DFT results

| Compound | Space group | Theory | Remark | Double layer's capacitance in RPBE [μF/cm²] | Potential of zero charge in RPBE [V] |
|---|---|---|---|---|---|
| bismuth selenide (Bi₃Se₄) | R-3m | RPBE | on (0001) | 12.4 | -0.35 |
| intermetallic Pd₆Au₅Bi | Immm | RPBE | on (123) | 14.7 | 0.12 |